{"formula": "diamond cubic Si", "case": "C_Si-Cl_i complex, net magnetization 1 μB (q = 0), 0 μB (q = -1), metastable geometry for q = -1", "xc": "HSE", "remark": "one charge would lose its carrier to a band; such values missed their lab check", "Franck–Condon relaxation energy in charge state 0 after a vertical transition from charge state -1 [eV]": 0.14, "S_HR in charge state 0, from the geometry of charge state -1": 5.0, "ħω_eff, charge state q = 0, along the 0/-1 configuration coordinate [meV]": 27, "Franck–Condon relaxation energy in charge state -1 after a vertical transition from charge state 0 [eV]": 0.08, "S_HR in charge state -1, from the geometry of charge state 0": 3.0, "ħω_eff, charge state q = -1, along the 0/-1 configuration coordinate [meV]": 25}
{"formula": "regular Si-N bond in the near-interface region of Si3N4 on the polar surfaces of Al0.25Ga0.75N", "case": "1.1 Å into the amorphous Si3N4 from interface 2, the N face, (000-1), of Al0.25Ga0.75N against Si3N4, total charge 0, reaction: among the atoms of Si-N + a free H atom, a step that forms N-H", "xc": "HSE", "remark": "one path at one site in one model; a more direct path may be much lower; an end point may not be fully relaxed; more than one step, with one saddle converged; not checked against measurements", "E_TS relative to the isolated neutral site and a free H atom [eV]": -0.17}
{"formula": "h-BN", "sg": "P63/mmc", "case": "C_B-O_N complex, at the measured lattice, charge 0, Cs symmetry, atom: the defect's C, with 2 N as neighbours", "xc": "r²SCAN", "N-C-N angle [degrees]": 114}
{"formula": "all-amorphous Al2O3-on-In3GaZn2O8 stack", "case": "O atom (bonded to 2 Al at 1.77 to 1.79 Å and 1 In at 2.18 Å; 2.6 Å from the defect's centre; 2.2 Å into the amorphous Al2O3 from the interface) at an O vacancy (charge +2; 1.2 Å into the amorphous Al2O3 from the interface) in a stack", "xc": "r2SCAN ΔSCF on HSE06 geometries", "remark": "atoms' shifts narrowly missed their lab check; one small model of the interface; includes a wider rearrangement of the stack", "oxygen 1s binding energy minus its average over the interior of the amorphous Al2O3 lacking the defect [eV]": -0.20}
{"formula": "CH3CH2OH* dissociation to CH3CHOH* and H* on the Ir(111) surface with 1.9 preadsorbed EtCp ligands per nm²", "case": "1.61 nm² surface supercell", "xc": "rev-vdW-DF2", "carbon-hydrogen distance in the activated complex (bond being broken) [Å]": 1.54, "rigid-slab imaginary frequency at the first-order saddle point, given as a positive number [cm-1]": 791, "Q_ads^TS (Bader, net) [e]": 0.04, "ΔE_ZPE‡ for the forward reaction [eV]": -0.14}
{"formula": "reaction Ru(C2H5)Cp(CO)2* → Ru(C2H5)(CO)2* + (Cp)* on Ru(10-15) precovered with 11.8 H per nm²", "case": "1.69 nm² surface supercell", "xc": "harmonic transition-state theory on r2SCAN+rVV10//rev-vdW-DF2", "remark": "the same calculation in rev-vdW-DF2 missed its lab check on clean surfaces' barriers; the barrier may be too high, as the path starts above the reactants' lowest state; DFT didn't follow the whole path; may be too fast, as any rise to the separated fragments isn't counted", "log10 k_fwd (s⁻¹) at 200 °C": 0.9, "log10 k_fwd (s⁻¹) at 300 °C": 3.0, "log10 k_fwd (s⁻¹) at 400 °C": 4.4, "log10(reaction probability per collision from the gas) at 300 °C, site blocking by the layer ignored": 0.0}
{"formula": "lone Al adatom on 1.5% biaxially compressed Rh(111)", "xc": "r2SCAN+rVV10", "remark": "not checked against measurements; the slab's magnetism may be an artefact", "adatom migration barrier for hopping in the most favourable direction [eV]": 0.193}
{"formula": "decomposition of adsorbed SiHN(C(CH3)(NCH3))(CH3) to adsorbed N,N'-dimethylacetamidinate and adsorbed SiH over Co(0001)", "case": "Me-amd: N,N'-dimethylacetamidinate", "xc": "harmonic transition-state theory on RPBE//rev-vdW-DF2", "log10 k_fwd (s⁻¹) at 200 °C": 10.7, "log10 k_fwd (s⁻¹) at 300 °C": 11.1, "log10 k_fwd (s⁻¹) at 400 °C": 11.4, "log10 of the reverse rate constant in s⁻¹ at 300 °C, per site at unit coverages": 10.1}
{"formula": "the aqueous cleavage of the Ge-Si bond of Ge(SiH3)2(OH)-SiH3 (a cluster model of SiGe) by F⁻ with NH4⁺", "case": "3 further explicit waters, etchant at 1 mol/L, its parts already together, direct path with no adduct", "xc": "r2SCAN-D4/SMD//B3LYP-D4", "remark": "this method missed its lab check; rough, as its top isn't a saddle; ωB97M-V's barriers for Ge and SiGe are far above those from measured etch rates", "ΔG‡ at 25 °C (maximum rise in G from the reactants or any prior minimum) [kJ mol⁻¹]": 147.0, "log10 of the per-bond transition state theory rate in s⁻¹ at 25 °C with 1 M preformed etchant complex": -13.0}
{"formula": "O adsorbed on Si-terminated ZrSi2(021)", "case": "axes c < a < b, the most weakly bound atom of an adsorbed layer of 9.8 O atoms/nm² (6 per cell), with the others left on the surface, most stable site", "xc": "rev-vdW-DF2", "maximum displacement of a substrate atom due to all O atoms in the supercell [Å]": 0.97, "substrate distortion energy E_dist per cell from all oxygen atoms combined [eV]": 2.24}
{"formula": "a Ge vacancy near the interface of SiO2 on Si0.5Ge0.5(001) strained to Si", "case": "3.3 Å into the Si0.5Ge0.5 from interface 2, at a site bonded to 2 Ge + 2 Si, Fermi level at the VBM of Si0.5Ge0.5, against Ge", "xc": "HISS", "remark": "one site in one model; not checked against measurements", "defect formation energy in charge state 0 [eV]": 4.26}
{"formula": "ScAl2", "sg": "Fd-3m", "case": "freestanding (111) thin film (t = 2.84 nm), 25 atomic layers, Al termination top and bottom, bulk-truncated d_12(Al–Sc) = 1.64 Å, 300 K, I ∥ [10-1], site-projected within atomic spheres", "xc": "r²SCAN", "layer-resolved ballistic conductance fraction (layer 1 from the top, Al plane) [%]": 2.4, "layer-resolved ballistic conductance fraction (layer 2 from the top, Sc plane) [%]": 6.8, "layer-resolved ballistic conductance fraction (layer 3 from the top, Al plane) [%]": 0.5, "layer-resolved ballistic conductance fraction (layer 4 from the top, Sc plane) [%]": 7.5, "layer-resolved ballistic conductance fraction (layer 5 from the top, Al plane) [%]": 1.8, "layer-resolved ballistic conductance fraction (layer 6 from the top, Sc plane) [%]": 6.4}
{"formula": "4H-SiC", "sg": "P63mc", "case": "Pd on Si's site, 4H polytype, charge -1, spin 3/2, on the hexagonal site of Si, about C3v symmetry, nucleus: C with 3 Si at 1.84 Å and 1 Pd at 2.08 Å, 2.08 Å from the atom with the most spin, mean of 3 alike", "xc": "DD-PBE0 on HSE06 geometries", "A_iso(¹³C) [MHz]": 12.0, "dipolar ¹³C hyperfine coupling constant T (A∥ = a_iso + 2T) [MHz]": 8.28, "integrated spin magnetization in the atom's Voronoi volume [electrons]": 0.315}
{"formula": "ceria (CeO2)", "case": "Ag substituting for Ce", "xc": "HSE", "remark": "this charge state isn't settled", "nearest-neighbour Ag–O distance, charge state +5 [Å]": 1.91, "Ag dopant offset from the lattice site at q = +5 [Å]": 0.97}
{"formula": "molybdenum diffusion along the CSL heterointerface of Ir(111) and O-terminated low-quartz SiO2(0001)", "case": "13:4 surface unit cells, twist angle 13.9°, in-plane strain in SiO2 of -0.4% and -0.4%", "xc": "GGA-PBEsol", "remark": "the same calculation in r2SCAN missed its lab check; an idealized interface; metastable, as the host can rebuild around the defect", "segregation energy referenced to the solute's lowest-energy site in bulk Ir (negative values favor segregation) [eV]": -1.20}
{"formula": "amorphous 2:3:1 indium-gallium-zinc oxide", "case": "O atom (bonded to 1 In and 2 Ga; 3.41 Å from the defect) at interstitial H (charge +1; as a hydroxyl; nearest metals Ga at 2.6 Å, In at 2.7 Å, In at 2.7 Å, Zn at 3.2 Å and Ga at 3.2 Å)", "xc": "r²SCAN", "remark": "not checked against measurements; a learned potential made the glass; includes a lasting rearrangement of the glass; without the cell's charged background, about 0.2 eV higher per unit of positive charge; with the core hole its sign may differ", "O 1s XPS binding energy shift (initial-state approximation) referenced to the mean of all O sites in the defect-free film [eV]": -0.23, "initial-state ΔBE(O 1s) vs. the same atom without the defect [eV]": -0.01}
{"formula": "amorphous In-Ga-Zn oxide (In:Ga:Zn = 3:1:2)", "case": "O atom (bonded to 1 In and 3 Zn; 3.57 Å from the defect) at interstitial H (charge +1; as a hydroxyl; nearest metals In at 2.4 Å, In at 2.4 Å, Ga at 2.4 Å, Zn at 2.6 Å and Zn at 3.2 Å)", "xc": "HSE06 on r2SCAN geometries", "remark": "such values missed their lab check; a learned potential made the glass", "¹⁷O quadrupolar coupling constant C_Q [MHz]": -2.74}
{"formula": "amorphous 1:1:2 indium-gallium-zinc oxide", "case": "Zn atom (bonded to 4 O; 3.07 Å from the defect) at interstitial H (charge +1; as a hydroxyl; nearest metals Zn at 2.5 Å, Zn at 2.5 Å, In at 2.7 Å, In at 2.7 Å and In at 2.7 Å)", "xc": "r²SCAN", "remark": "not checked against measurements; a learned potential made the glass; includes a lasting rearrangement of the glass; without the cell's charged background, about 0.2 eV higher per unit of positive charge; with the core hole its sign may differ", "Zn 1s XPS binding energy shift (initial-state approximation) referenced to the mean of all Zn sites in the defect-free film [eV]": 0.06, "initial-state ΔBE(Zn 1s) vs. the same atom without the defect [eV]": 0.28}
{"formula": "Ru2Al3", "sg": "I4/mmm", "case": "P migration by the interstitial mechanism, at the highest saddle for diffusion in three dimensions, P next to 2 Al and 4 Ru, host Al displaced off the lattice sites", "xc": "r²SCAN", "P Bader charge [e]": -0.97, "QTAIM atomic basin volume of P [Å^3]": 14.2}
{"formula": "pristine monoclinic ZrO2(-111)", "case": "O atom (bonded to C, and to Zr of the surface) of intact adsorbed acetone, surface coverage 0.75 nm⁻²", "xc": "HSE06 ΔSCF on r2SCAN+rVV10 geometries", "remark": "not checked against measurements; a bond of the surface opens", "core-level O 1s binding-energy shift (relative to O bonded to C in gaseous acetone) [eV]": -2.17}
{"formula": "reaction of SiHCl(NH2)2 with NH3 to form SiH(NH2)3 and HCl in the gas phase", "xc": "ωB97X-D3(BJ)", "Si-N distance (new bond, first product) [Å]": 1.72, "Mayer bond order of the new Si-N bond in the first product": 1.16, "partial atomic charge (Hirshfeld) on Si in product 1 [e]": 0.42, "r(H–Cl) for the bond formed in the second product [Å]": 1.28, "Mayer's bond order for the new hydrogen-chlorine bond in the second-listed product": 0.99}
{"formula": "dissociation step *CHC(C)CHCHC → *CHCCHCHC + *C on the Al-terminated (10-11) facet of Ni2Al3", "xc": "r2SCAN+rVV10//rev-vdW-DF2", "remark": "the same calculation in rev-vdW-DF2 missed its lab check", "forward barrier E_a,fwd, referenced to the adsorbed reactant [eV]": 1.06}
{"formula": "ZrHfO4", "sg": "Pc", "case": "point defect Si_Hf, spin state with total moment 1 μB for defect charge +1 and 0 μB for defect charge 0", "xc": "HSE", "remark": "it has rearranged away from the named sites; from an extrapolated curve; such barriers missed their lab check, and real ones can be far lower", "nonradiative electron capture barrier in the Marcus approximation, charge state +1 before capture [eV]": 1.65}
{"formula": "a-InGaO (In:Ga = 1:2)", "case": "O atom (neighbours Ga at 1.85 Å (which has 4 O), Ga at 1.87 Å (4 O), In at 2.21 Å (5 O); 3.74 Å from the defect) at an O vacancy holding one H (charge +1; as H on metal; the missing O was bonded to 1 In and 2 Ga; nearest metals Ga at 1.8 Å, Ga at 1.9 Å, In at 2.1 Å, Ga at 3.0 Å and Ga at 3.3 Å)", "xc": "r²SCAN", "remark": "not checked against measurements; a learned potential made the glass; without the cell's charged background, about 0.2 eV higher per unit of positive charge; with the core hole its sign may differ", "O 1s XPS binding energy shift (initial-state approximation) referenced to the mean of all O sites in the defect-free film [eV]": 0.28, "initial-state ΔBE(O 1s) vs. the same atom without the defect [eV]": 0.90}
{"formula": "hydroxyl-covered MgO(111) bearing 13.1 bridge-bonded OH per nm²", "case": "surface Mg atom (bonded to 5 O, and to F of the adsorbate; 1.1 Å below the adsorbate-free surface's top heavy atom; one of 3 alike) beside reacted CF2 (split into CHFO (with OH from the slab, with no bond to the surface) and F (on Mg)), surface coverage 1.09 nm⁻²", "xc": "r2SCAN ΔSCF on r2SCAN+rVV10 geometries", "remark": "its lab check passed, but had no case like this; its calibration, in a metal, may not carry over; other products may be lower", "binding energy E_b of the magnesium 2p3/2 level with respect to the vacuum level of the surface without adsorbates (calibrated to one measured line) [eV]": 51.90}
{"formula": "polar o-Hf0.25Zr0.75O2 with 6.25% of the cations replaced by Sc and 1.56% of the O sites left vacant as compensation", "case": "stress-free, single Zr23Hf7Sc2O63 special quasirandom structure, collective polarization reversal through the Pbcm intermediate with oxygen crossing the cation planes", "xc": "r2SCAN+rVV10", "volume per cation at the transition state [Å^3]": 33.02, "calculated E_gap (at the transition state) [eV]": 3.8}
{"formula": "cristobalite-like GeSe2", "sg": "I-42d", "case": "point defect Li_Ge", "xc": "DD-RSH-CAM", "(+3/+1) charge transition level above the VBM [eV]": 0.52, "(+3/+1) charge transition level below the CBM [eV]": 2.33}
{"formula": "GaAlSb2", "sg": "P-4m2", "case": "Pb on Ga's site, an ordered alloy", "xc": "HSE", "nearest-neighbour Pb–Sb distance, charge state +1 [Å]": 2.84, "Pb dopant offset from the lattice site at q = +1 [Å]": 0.02}
{"formula": "m-HfO2", "case": "Lu_Hf-Nb_Hf complex, charge +1, spin 1/2, about C1 symmetry, nucleus: Lu with 7 O at 2.15 to 2.33 Å, part of the defect, 2.33 Å from the atom with the most spin", "xc": "PBEsol on HSE06 geometries", "integrated spin magnetization in the atom's Voronoi volume [electrons]": 0.005}
{"formula": "Sn segregated to the coincidence interface between Ru(0001) and Ta-terminated TaN(0001) in the WC structure", "case": "most stable site, solute coverage 1 atom per 1.01 nm², 16:13 coincidence cell, 13.9° rotation, TaN strained 2.2% and 2.2%", "xc": "r²SCAN", "remark": "an idealized interface, with no sites tried inside the TaN", "distance between the tin solute and its closest ruthenium neighbor [Å]": 2.65, "distance between the tin solute and its closest tantalum neighbor [Å]": 2.74, "Bader charge of the tin solute [e]": 0.28, "Voronoi cell volume of the Sn solute [Å^3]": 15.6}
{"formula": "wurtzite AlN", "sg": "P63mc", "case": "Pt on Al's site, charge -1, spin 1, about Cs symmetry, nucleus: Al with 4 N at 1.85 to 1.91 Å, 3.03 Å from the atom with the most spin", "xc": "HSE", "²⁷Al quadrupolar coupling constant [MHz]": -4.69, "η_Q": 0.79, "integrated spin magnetization in the atom's Voronoi volume [electrons]": 0.003, "N_s↑ − N_s↓ in the atom's PAW sphere [electrons]": -0.001, "l = 1 component of the spin population in the atom's PAW sphere [electrons]": -0.001, "d-projected spin magnetization within the atom's PAW sphere [electrons]": 0.001}
{"formula": "alpha-quartz SiO2", "sg": "P3221", "case": "Al on Si's site next to interstitial Na, in its lowest form at each charge", "xc": "HSE", "remark": "not checked against measurements", "V_rel (q = +1, E_F = VBM) [Å^3]": 25.1, "relaxation volume in charge state +1 with the Fermi level at the conduction band minimum [Å^3]": 41.9}